First-principles data

With r2SCAN+rVV10 with HSE06 band edges, we obtain for a CuBr (111)B (F-43m)/ZnS (0001)A (P6_3mc) [4H polytype] junction, coincidence cell 2 a valence band step from ZnS to CuBr of 1.12 eV and a conduction band step from ZnS to CuBr of -0.133 eV. Calculations on a NaF (100) (Fm-3m)/CaPtO3 (011) (Cmcm) junction with r2SCAN+rVV10 with HSE06 band edges yield a valence band step from CaPtO3 to NaF of -3.43 eV and a conduction band step from CaPtO3 to NaF of 2.29 eV. With r2SCAN+rVV10 with HSE06 band edges, we obtain for an In4Sn3O12 (001) (P-1)/Al2O3 (0001) (R-3c) junction a valence band step from Al2O3 to In4Sn3O12 of -0.177 eV and a conduction band step from Al2O3 to In4Sn3O12 of -5.59 eV. Calculations on a CuBr (110) (F-43m)/CuGaSe2 (101) (I-42d) junction, coincidence cell 2 with r2SCAN+rVV10 with HSE06 band edges yield a valence band step from CuGaSe2 to CuBr of -0.0996 eV and a conduction band step from CuGaSe2 to CuBr of 0.724 eV. With r2SCAN+rVV10 with HSE06 band edges, we obtain for a NaCl (100) (Fm-3m)/CaZn2P2 (10-11) (P-3m1) junction a valence band step from CaZn2P2 to NaCl of -3.97 eV and a conduction band step from CaZn2P2 to NaCl of 1.22 eV. With r2SCAN+rVV10 with HSE06 band edges, we obtain for a RbSmO2 (10-14) (R-3m)/Ga2AsP (112) (P-4m2) [zincblende (110)] junction (remark: 4f levels left out) a valence band step from Ga2AsP to RbSmO2 of -2.49 eV and a conduction band step from Ga2AsP to RbSmO2 of 0.639 eV. With r2SCAN+rVV10 with HSE06 band edges, we obtain for a ZrO2 (001) (P4_2/nmc)/ZrSe3 (001) (P2_1/m) junction a valence band step from ZrSe3 to ZrO2 of -2.28 eV and a conduction band step from ZrSe3 to ZrO2 of 2.46 eV. With r2SCAN+rVV10 with HSE06 band edges, we obtain for Fm-3m CaS(100) on P-4m2 InGaAs2(001) [zincblende (100)], fit 2 a valence band step from InGaAs2 to CaS of -2.14 eV and a conduction band step from InGaAs2 to CaS of 0.696 eV. Calculations on a SnO2 (100) (P4_2/mnm)/Ba3V2O8 (01-12) (R-3m) junction with r2SCAN+rVV10 with HSE06 band edges yield a valence band step from Ba3V2O8 to SnO2 of -0.810 eV and a conduction band step from Ba3V2O8 to SnO2 of -3.30 eV. Calculations on a MoTe2 (0001) (P6_3/mmc)/Ba3Nb2O8 (0001) (R-3m) junction with r2SCAN+rVV10 with HSE06 band edges yield a valence band step from Ba3Nb2O8 to MoTe2 of 1.00 eV and a conduction band step from Ba3Nb2O8 to MoTe2 of -3.98 eV. With r2SCAN+rVV10 with HSE06 band edges, we obtain for a ZnO (0001)A (P6_3mc)/Ag2GeS3 (010) (Cmc2_1) junction a valence band step from Ag2GeS3 to ZnO of -1.47 eV and a conduction band step from Ag2GeS3 to ZnO of -0.571 eV. Calculations on I-42d CuAlS2(101) on P42/mnm TiO2(110) with r2SCAN+rVV10 with HSE06 band edges yield a valence band step from TiO2 to CuAlS2 of 2.20 eV and a conduction band step from TiO2 to CuAlS2 of 1.96 eV. Calculations on a NaCl (110) (Fm-3m)/La3TaO7 (001) (Cmcm) junction, coincidence cell 2 with r2SCAN+rVV10 with HSE06 band edges yield a valence band step from La3TaO7 to NaCl of -0.267 eV and a conduction band step from La3TaO7 to NaCl of 1.49 eV. Calculations on a KH (100) (Fm-3m)/ZrOS (100) (P2_13) junction with r2SCAN+rVV10 with HSE06 band edges yield a valence band step from ZrOS to KH of 0.459 eV and a conduction band step from ZrOS to KH of 1.48 eV. With r2SCAN+rVV10 with HSE06 band edges, we obtain for a MgWO4 (010) (P2/c)/SnO2 (100) (P4_2/mnm) junction, coincidence cell 2 a valence band step from SnO2 to MgWO4 of -0.138 eV and a conduction band step from SnO2 to MgWO4 of 1.82 eV. Calculations on a ThO2 (111) (Fm-3m)/InSe (0001) (P6_3/mmc) junction with r2SCAN+rVV10 with HSE06 band edges yield a valence band step from InSe to ThO2 of -0.862 eV and a conduction band step from InSe to ThO2 of 4.05 eV. Calculations on an YScO3 (100) (Pnma)/ZnS (110) (F-43m) junction with r2SCAN+rVV10 with HSE06 band edges yield a valence band step from ZnS to YScO3 of -1.56 eV and a conduction band step from ZnS to YScO3 of 1.34 eV. With r2SCAN+rVV10 with HSE06 band edges, we obtain for a PtP2 (110) (Pa-3)/Si (110) (Fd-3m) junction, coincidence cell 3 a valence band step from Si to PtP2 of -0.300 eV and a conduction band step from Si to PtP2 of 0.342 eV. With r2SCAN+rVV10 with HSE06 band edges, we obtain for an AgCl (100) (Fm-3m)/La2O2S (01-11) (P-3m1) junction a valence band step from La2O2S to AgCl of 0.257 eV and a conduction band step from La2O2S to AgCl of -1.47 eV. With r2SCAN+rVV10 with HSE06 band edges, we obtain for an AlN (11-20) (P6_3mc)/CuInSe2 (101) (I-42d) junction a valence band step from CuInSe2 to AlN of -1.39 eV and a conduction band step from CuInSe2 to AlN of 3.51 eV. Calculations on a GeO2 (110) (P4_2/mnm)/BaZnO2 (01-12) (P3_121) junction with r2SCAN+rVV10 with HSE06 band edges yield a valence band step from BaZnO2 to GeO2 of -0.962 eV and a conduction band step from BaZnO2 to GeO2 of -1.19 eV. Calculations on a SiO2 (101) (P4_12_12)/HfS2 (0001) (P-3m1) junction with r2SCAN+rVV10 with HSE06 band edges yield a valence band step from HfS2 to SiO2 of -2.88 eV and a conduction band step from HfS2 to SiO2 of 2.83 eV. Calculations on a PbS (100) (Fm-3m)/ZnRh2O4 (100) (Fd-3m) junction with r2SCAN+rVV10 with HSE06 band edges yield a valence band step from ZnRh2O4 to PbS of 1.55 eV and a conduction band step from ZnRh2O4 to PbS of -0.944 eV. Calculations on a BaSrTi2O6 (100) (I4mm) [perovskite (110)]/Li2S (110) (Fm-3m) junction with r2SCAN+rVV10 with HSE06 band edges yield a valence band step from Li2S to BaSrTi2O6 of -1.91 eV and a conduction band step from Li2S to BaSrTi2O6 of -2.93 eV. Calculations on a CaWO4 (001) (I4_1/a)/CaNb2O6 (010) (Pbcn) junction with r2SCAN+rVV10 with HSE06 band edges yield a valence band step from CaNb2O6 to CaWO4 of 0.0325 eV and a conduction band step from CaNb2O6 to CaWO4 of 0.329 eV. With r2SCAN+rVV10 with HSE06 band edges, we obtain for a Ta3N5 (001) (Cmcm)/CaPtF6 (01-12) (R-3) junction a valence band step from CaPtF6 to Ta3N5 of 2.55 eV and a conduction band step from CaPtF6 to Ta3N5 of 0.137 eV. Calculations on a BaCu2Se2 (101) (Pnma)/Sb2Te2Se (0001) (R-3m) junction with r2SCAN+rVV10 with HSE06 band edges yield a valence band step from Sb2Te2Se to BaCu2Se2 of -0.0258 eV and a conduction band step from Sb2Te2Se to BaCu2Se2 of 1.46 eV. With r2SCAN+rVV10 with HSE06 band edges, we obtain for a CdS (0001)A (P6_3mc)/Al2O3 (0001) (R-3c) junction a valence band step from Al2O3 to CdS of 1.34 eV and a conduction band step from Al2O3 to CdS of -4.67 eV. With r2SCAN+rVV10 with HSE06 band edges, we obtain for an InP (110) (F-43m)/Dy2O3 (110) (Ia-3) junction (remark: 4f levels left out) a valence band step from Dy2O3 to InP of 1.89 eV and a conduction band step from Dy2O3 to InP of -2.22 eV. With r2SCAN+rVV10 with HSE06 band edges, we obtain for a KBr (100) (Fm-3m)/HfO2 (11-1) (P2_1/c) junction a valence band step from HfO2 to KBr of 0.638 eV and a conduction band step from HfO2 to KBr of 0.489 eV. Calculations on Fm-3m Li2S(110) on C2/m Al2O3(100) with r2SCAN+rVV10 with HSE06 band edges yield a valence band step from Al2O3 to Li2S of 2.00 eV and a conduction band step from Al2O3 to Li2S of -0.315 eV. Experiment gives the interface of SrTiO3 with LaAlO3 a valence band offset of 0.35 eV (SrTiO3's edge is the higher, LaAlO3 film grown by molecular beam epitaxy on SrTiO3, core-level photoemission). With r2SCAN+rVV10 with HSE06 band edges, we obtain for a LaAlO3 (10-14) (R-3c)/SrTiO3 (110) (Pm-3m) junction a valence band step from SrTiO3 to LaAlO3 of -0.149 eV and a conduction band step from SrTiO3 to LaAlO3 of 1.76 eV.